Q: What does r2SCAN give for LaNi3GaB (P6/mmm, no. 191)?
A: The nearest-neighbour bond length d(Ni–B) is 2.04 angstrom, the nearest-neighbour bond length d(Ni–Ga) is 2.50 angstrom, the nearest-neighbour bond length d(La–Ni) is 2.99 angstrom and the nearest-neighbour bond length d(La–Ga) is 3.09 angstrom.

Q: What does r2SCAN give for Hf2Ru6B (Fm-3m)?
A: The nearest-neighbour bond length d(Ru–B) is 2.09 angstrom and the nearest-neighbour bond length d(Hf–Ru) is 2.83 angstrom.

Q: What does r2SCAN give for ZrIr (Pm-3m)?
A: The nearest-neighbour bond length d(Zr–Ir) is 2.85 angstrom.

Q: What does r2SCAN+rVV10 give for Pb2HfS4 (Pbam)?
A: The nearest-neighbour bond length d(Hf–S) is 2.53 angstrom and the nearest-neighbour bond length d(Pb–S) is 2.80 angstrom.